Calculated properties

We ran DFT-r2SCAN on TiRhPt2 [P4/mmm] and found that its DOS(E$_F$) (with SOC) is 0.66 per eV per atom and its cohesive energy including spin-orbit coupling is 5.94 eV atom⁻¹.
When 1T-tantalum diselenide [P$\bar{3}$m1] is calculated with r2SCAN+rVV10, the DOS(E$_F$) (with SOC) is 0.54 per eV per atom.